First-principles data

crystal; method; remark; reaction energy (each species adsorbed separately) [eV]
bond scission of adsorbed CH2C(CH)CH2O that gives CH2C(C)CH2O* and H* on ruthenium (10-15); optB88-vdW//rev-vdW-DF2; not checked against measurements; -0.73